Task: estimate the r2SCAN result for wurtzite AlN with Mg on 8.33% of the cation sites and Ti on 8.33% of the cation sites ((0001) film at -2% biaxial strain, one quasi-random Al40Mg4Ti4N48 cell, single domain) (remark: the same calculation in r2SCAN+rVV10 missed its lab check).
Answer: effective piezoelectric coefficient d33,f of a clamped film along the film normal 3.61 pm/V

Q: What does r2SCAN give for wurtzite AlN containing 8.33 at.% lanthanum relative to total cations ((0001) film at 0% biaxial strain, one quasi-random Al44La4N48 cell, single domain) (remark: the same calculation in r2SCAN+rVV10 missed its lab check)?
A: The effective piezoelectric coefficient d33,f of a clamped film along the film normal is 4.32 pm/V.

Task: estimate the HSE06 result for polar orthorhombic (Pca21) HfO2 with Al on 12.5% of the cation sites, Ge on 6.25% of the cation sites and compensating vacancies on 3.12% of the O sites (stress-free, one quasi-random Hf26Al4Ge2O62 cell, single domain, axis 1 the long one and 3 along the polarization as counted from fluorite) (remark: not checked against measurements; the polar phase is strongly distorted).
Answer: d33,f (clamped film, along c) -2.85 pm/V

Q: What does r2SCAN+rVV10 give for lutetium-doped Hf0.5Zr0.5O2 in the polar Pca2_1 phase, Lu on 6.25% of cation sites with compensating V_O on 1.56% of O sites ((111) film at -2% biaxial strain, one quasi-random Hf15Zr15Lu2O63 cell, single domain, axis 1 the long one and 3 along the polarization as counted from fluorite) (remark: not checked against measurements)?
A: The effective piezoelectric coefficient d33,f of a clamped film along the film normal is -3.02 pm/V.

Task: estimate the PBEsol result for polar orthorhombic Hf0.5Zr0.5O2 (space group Pca2₁) ((111) film at 0% biaxial strain, one quasi-random Hf16Zr16O64 cell, single domain, axis 1 the long one and 3 along the polarization as counted from fluorite) (remark: not checked against measurements).
Answer: effective piezoelectric coefficient d33,f of a clamped film along the film normal -2.06 pm/V

Task: estimate the LDA result for Y/V co-substituted Pca2₁ ZrO2 (Y on 9.38% of cation sites, V on 9.38% of cation sites) (stress-free, one quasi-random Zr26Y3V3O64 cell, single domain, axis 1 the long one and 3 along the polarization as counted from fluorite) (remark: not checked against measurements; functionals disagree widely).
Answer: d33,f (clamped film, along c) -2.83 pm/V

Task: estimate the r2SCAN result for polar orthorhombic (Pca21) Hf0.5Zr0.5O2 with Ca on 3.12% of the cation sites and compensating vacancies on 1.56% of the O sites ((001) film at +2% biaxial strain, one quasi-random Zr16Hf15CaO63 cell, single domain, axis 1 the long one and 3 along the polarization as counted from fluorite) (remark: not checked against measurements).
Answer: effective piezoelectric coefficient d33,f of a clamped film along the film normal -5.65 pm/V

Task: estimate the LDA result for wurtzite AlN with Gd on 8.33% of the cation sites ((0001) film at -2% biaxial strain, one quasi-random Al44Gd4N48 cell, single domain) (remark: the same calculation in r2SCAN+rVV10 missed its lab check).
Answer: effective piezoelectric coefficient d33,f of a clamped film along the film normal 3.66 pm/V

Task: estimate the r2SCAN+rVV10 result for polar orthorhombic (Pca21) HfO2 with Y on 12.5% of the cation sites and compensating vacancies on 3.12% of the O sites ((111) film at +2% biaxial strain, one quasi-random Hf28Y4O62 cell, single domain, axis 1 the long one and 3 along the polarization as counted from fluorite) (remark: not checked against measurements; functionals disagree widely).
Answer: effective piezoelectric coefficient d33,f of a clamped film along the film normal 7.72 pm/V

Q: What does PBEsol give for wurtzite GaN co-doped with Zn (16.7% of cation sites) and Hf (16.7% of cation sites) ((0001) film at 0% biaxial strain, one quasi-random Ga32Zn8Hf8N48 cell, single domain) (remark: the same calculation in r2SCAN+rVV10 missed its lab check)?
A: The effective piezoelectric coefficient d33,f of a clamped film along the film normal is 6.08 pm/V.

Q: What does r2SCAN give for Ga/Nb co-substituted Pca2₁ Hf0.5Zr0.5O2 (Ga on 12.5% of cation sites, Nb on 12.5% of cation sites) (stress-free, one quasi-random Hf12Zr12Ga4Nb4O64 cell, single domain, axis 1 the long one and 3 along the polarization as counted from fluorite) (remark: not checked against measurements; the polar phase is strongly distorted; functionals disagree widely)?
A: The d33,f (clamped film, along c) is -11.91 pm/V.

Q: What does r2SCAN+rVV10 give for wurtzite AlN containing 33.3 at.% gadolinium relative to total cations ((0001) film at +3% biaxial strain, one quasi-random Al32Gd16N48 cell, single domain) (remark: this method missed its lab check)?
A: The effective piezoelectric coefficient d33,f of a clamped film along the film normal is 10.75 pm/V.

Q: What does r2SCAN+rVV10 give for barium-doped HfO2 in the polar Pca2_1 phase, Ba on 6.25% of cation sites with compensating V_O on 3.12% of O sites ((001) film at +2% biaxial strain, one quasi-random Hf30Ba2O62 cell, single domain, axis 1 the long one and 3 along the polarization as counted from fluorite) (remark: not checked against measurements)?
A: The effective piezoelectric coefficient d33,f of a clamped film along the film normal is -6.81 pm/V.

Task: estimate the PBEsol result for wurtzite AlN containing 25 at.% scandium relative to total cations ((0001) film at +3% biaxial strain, one quasi-random Al36Sc12N48 cell, single domain) (remark: not checked against measurements).
Answer: effective piezoelectric coefficient d33,f of a clamped film along the film normal 24.11 pm/V

Q: What does PBEsol give for wurtzite GaN containing 8.33 at.% lutetium relative to total cations ((0001) film at -2% biaxial strain, one quasi-random Ga44Lu4N48 cell, single domain) (remark: the same calculation in r2SCAN+rVV10 missed its lab check)?
A: The effective piezoelectric coefficient d33,f of a clamped film along the film normal is 1.69 pm/V.

Q: What does LDA give for polar orthorhombic HfO2 (space group Pca2₁) ((111) film at -1% biaxial strain, single domain, axis 1 the long one and 3 along the polarization as counted from fluorite) (remark: not checked against measurements)?
A: The effective piezoelectric coefficient d33,f of a clamped film along the film normal is -1.80 pm/V.

Q: What does r2SCAN give for yttrium-doped ZrO2 in the polar Pca2_1 phase, Y on 12.5% of cation sites with compensating V_O on 3.12% of O sites ((001) film at +2% biaxial strain, one quasi-random Zr28Y4O62 cell, single domain, axis 1 the long one and 3 along the polarization as counted from fluorite) (remark: not checked against measurements; a more distorted form of the stress-free polar phase is lower)?
A: The effective piezoelectric coefficient d33,f of a clamped film along the film normal is -4.92 pm/V.

Task: estimate the LDA result for gallium-doped ZrO2 in the polar Pca2_1 phase, Ga on 6.25% of cation sites with compensating V_O on 1.56% of O sites ((001) film at -3% biaxial strain, one quasi-random Zr30Ga2O63 cell, single domain, axis 1 the long one and 3 along the polarization as counted from fluorite) (remark: not checked against measurements; functionals disagree widely).
Answer: effective piezoelectric coefficient d33,f of a clamped film along the film normal -0.74 pm/V

Task: estimate the LDA result for wurtzite AlN with Lu on 16.7% of the cation sites ((0001) film at -3% biaxial strain, one quasi-random Al40Lu8N48 cell, single domain) (remark: the same calculation in r2SCAN+rVV10 missed its lab check).
Answer: effective piezoelectric coefficient d33,f of a clamped film along the film normal 3.45 pm/V

Q: What does PBEsol give for magnesium-doped HfO2 in the polar Pca2_1 phase, Mg on 3.12% of cation sites with compensating V_O on 1.56% of O sites ((111) film at -3% biaxial strain, one quasi-random Hf31MgO63 cell, single domain, axis 1 the long one and 3 along the polarization as counted from fluorite) (remark: not checked against measurements)?
A: The effective piezoelectric coefficient d33,f of a clamped film along the film normal is -3.40 pm/V.

Q: What does LDA give for wurtzite AlN with Ca on 16.7% of the cation sites and Hf on 16.7% of the cation sites ((0001) film at 0% biaxial strain, one quasi-random Al32Ca8Hf8N48 cell, single domain) (remark: the same calculation in r2SCAN+rVV10 missed its lab check)?
A: The effective piezoelectric coefficient d33,f of a clamped film along the film normal is 9.42 pm/V.

Q: What does PBEsol give for polar orthorhombic (Pca21) HfO2 with La on 6.25% of the cation sites and Ta on 6.25% of the cation sites ((001) film at -2% biaxial strain, one quasi-random Hf28La2Ta2O64 cell, single domain, axis 1 the long one and 3 along the polarization as counted from fluorite) (remark: not checked against measurements)?
A: The effective piezoelectric coefficient d33,f of a clamped film along the film normal is -2.31 pm/V.

Q: What does r2SCAN give for wurtzite GaN with Zn on 16.7% of the cation sites and Ti on 16.7% of the cation sites ((0001) film at +2% biaxial strain, one quasi-random Ga32Zn8Ti8N48 cell, single domain) (remark: the same calculation in r2SCAN+rVV10 missed its lab check)?
A: The effective piezoelectric coefficient d33,f of a clamped film along the film normal is 4.74 pm/V.

Task: estimate the LDA result for strontium-doped HfO2 in the polar Pca2_1 phase, Sr on 6.25% of cation sites with compensating V_O on 3.12% of O sites ((001) film at -2% biaxial strain, one quasi-random Hf30Sr2O62 cell, single domain, axis 1 the long one and 3 along the polarization as counted from fluorite) (remark: not checked against measurements).
Answer: effective piezoelectric coefficient d33,f of a clamped film along the film normal -2.89 pm/V